| Compound | System | Method | Remark | Lowest eigenvalue of ε(0) | Median eigenvalue of the static permittivity tensor εs | Largest principal static dielectric constant |
|---|---|---|---|---|---|---|
| perovskite phase of KTaO3 | (110) film at +2% biaxial strain, space group Cmm2, pseudocubic axes a ≤ b, single domain at 0 K and fixed strain | DFT (LDA) | the same calculation in r2SCAN+rVV10 missed its lab check; the cell is polar, so this may be a frozen ferroelectric's response; the soft mode is very sensitive to the pseudopotentials | 47.9 | 111 | 147 |